compound  symmetry  system  method  calculated energy band gap [eV]
(110)-oriented tetragonal CoNi₅ surface  P4/mmm, #123  3.5 Å film  HSE06  0.00
rhombohedral YNi₄ZnSn₂  R3̄m, #166  -  HISS  0.00
orthorhombic Ca₅YAg₃  Amm2, #38  -  r2SCAN  0.00
EuRh2Ge2  I4/mmm  (100) surface, 8.2 Å film  PBEsol  0.00
monoclinic WMoS₂Te₂  Pm, #6  -  HSE06+D3(BJ)  1.00
tetragonal Fe₄PtPd₂Ni₃  P4mm, #99  -  HSE06  0.00
orthorhombic AlIn  Pmma, #51  -  HSE03  0.00
ullmannite-type IrSbSe  P213  -  BLYP  1.29